Compound, System, Theory, Remark, "Interfacial Sc–Pt contact density (Sc in the film, Pt in the electrode) [per nm²]", Minimum Sc(film)–Pt(electrode) interatomic distance d_min [angstrom], Average Sc(film)–Pt(electrode) bond length [angstrom]
a shorted capacitor of wurtzite Al0.67Sc0.33N (0001) between Pt(111) electrodes, "8 cation planes thick, ordered alloy with zigzag chains of the rarer cation, fcc Pt strained to fit the film, single domain, with 1/3 F added for each outermost cation at its top interface, polarized toward the top interface, at the interface that the polarization points toward", r2SCAN+rVV10, not checked against measurements; the film reconstructed here, 14.5, 2.68, 3.03